DFT results

Within r²SCAN, CdAl<sub>4</sub>SbAs<sub>2</sub>PSe (Pm, No. 6) is found to have a volume per atom of 24.6 Å^3/atom.